Computed values

| Formula | Symmetry | Case | Method | Remark | IP [eV] |
|---|---|---|---|---|---|
| BiSbSe₃ | #160 | free-standing 2D crystal, 3 layers thick | PBE+D3(BJ) | doubtful | 5.24 |